Calculated properties

Hf<sub>3</sub>Zr<sub>2</sub>Sb<sub>2</sub> (C2/m, #12) by r²SCAN => real permittivity ε′ at 633 nm 4.0, Im(ε) at 633 nm 20
Sc<sub>4</sub>SiTe (C2/c, #15) by r²SCAN => density of electronic states at ε<sub>F</sub> 0.54 per eV per atom